Simulation summary

[LDA] BaTiO3 perovskite, R3m phase, (111) film, biaxial strain of 0%, a ≤ b ≤ c in pseudocubic notation (remark: the same calculation in r2SCAN+rVV10 missed its lab check; functionals give different space groups; the cell is polar, so this may be a frozen ferroelectric's response; r2SCAN+rVV10 missed a lab check of how strain shifts anatase's soft mode): soft-mode share of the ionic permittivity along b = 0.15, soft-mode share of the ionic permittivity along c = 0.15
[LDA] SrZrO3 perovskite, (111) film at 0% biaxial strain, space group Pnma, pseudocubic axes a ≤ b ≤ c (remark: the same calculation in r2SCAN+rVV10 missed its lab check; r2SCAN+rVV10 missed a lab check of how strain shifts anatase's soft mode): soft-mode share of the ionic permittivity along b = 0.22, soft-mode share of the ionic permittivity along c = 0.22
[r²SCAN+rVV10] anatase TiO2 supercell of 16 formula units with 1 Ti replaced by Be and 1 O vacancy, most stable configuration found, fully relaxed cell, P1 symmetry, ideal anatase axes with a ≤ b (remark: this method missed its lab check; the cell is polar, so this may be a frozen ferroelectric's response): soft-mode share of the ionic permittivity along b = 0.38